First-principles data

| formula | symmetry | system | theory | remark | isotropic ²⁹Si hyperfine coupling a [MHz] | axial ²⁹Si hyperfine coupling b (A∥ = a + 2b) [MHz] |
|---|---|---|---|---|---|---|
| diamond cubic Si | Fd-3m | interstitial Ti, charge +1, spin 3/2, about Td symmetry, nucleus: Si with 4 Si at 2.35 to 2.36 Å, 4.53 Å from the atom with the most spin, mean of 12 alike | PBEsol on HSE06 geometries | the isotropic part lacks core polarization | -4.89 | -0.11 |
| 4H-silicon carbide | P6$_{3}$mc | Mn$_{\mathrm{Si}}$ defect, 4H polytype, charge 0, spin 3/2, on the hexagonal site of Si, about C3v symmetry, nucleus: Si with 4 C at 1.85 to 1.89 Å, 3.09 Å from the atom with the most spin, mean of 3 alike | DD-PBE0 on HSE06 geometries | may be spin-contaminated; the isotropic part lacks core polarization | -2.75 | -0.51 |